DFT results

tetragonal KO<sub>2</sub> in I4/mmm, #139
functional: rVV10
net magnetic moment μ: 0.3 μB per atom

RbClO3 in R3m
functional: HSE06+D3
remark: the highest polar mode's
long-wavelength transverse optical (TO) phonon frequency: 1000 cm⁻¹